DFT results

## Ni4CeB (#191), no spin
r2SCAN meta-GGA results
volume per atom: 12.3 Å3/atom

## NbGdN2 (#166)
r2SCAN meta-GGA results
net spin moment: 1.68 μ_B/atom